DFT results

Compound & Space group & System & Functional & Remark & Result \\
\hline
LiCrSe2 & P-3m1 & - & LDA+U & - & largest single-site spin moment (m_max) 3.287 μ_B \\
GaSF & - & Ge substituting for Ga in a sheet, 1 in 12 & BLYP & doubtful: it includes the strain energy of another functional's geometry & substitution energy 1.92 eV \\
chalcopyrite ZnSnP2 & I-42d & Lu substituting for Sn, 1 in 10 & PET-OMat-S+D3(BJ) (machine-learned potential) & - & substitution energy -0.97 eV \\
BaCaRu2O6 & Pmn21 & - & r²SCAN & doubtful: a missing or small moment may come from starting with too little spin, or none & density of states within about 0.4 eV of the Fermi energy 0.802 states/eV per atom \\
Ca2ZrO4 (010) & Pbam & 19.6 Å thick layer & HSEsol & - & EA 1.10 eV \\
Ir2S3 (010) & Pbcn & 9.0 Å thick layer & N12-SX & - & calculated smallest valence-to-conduction band gap at the same k-point 0.847 eV \\
Sc4HfAl2 & R-3m & - & LDA & - & density of states within about 0.2 eV of the Fermi energy 1.190 states/eV per atom \\
Cd3ZnS3Te & R3m & (11-20) surface, 8.3 Å film & PBEsol & - & IP 6.05 eV \\